DFT results

crystal & case & method & remark & ΔE of reaction with adsorbates at infinite separation [eV] \\
\hline
MoO$_{2}$Br$_{2}$* + H* → MoO$_{2}$Br* + HBr* step on the (110) surface of Mo & - & r2SCAN+rVV10//rev-vdW-DF2 & this method puts whole depositions too far uphill & 2.54 \\
reaction CH3C(CH2)C(CH3)CH3* → dmbd* + H* on Ru(10-11) & dmbd: 2,3-dimethylbutadiene & RPBE//rev-vdW-DF2 & not checked against measurements & -0.58 \\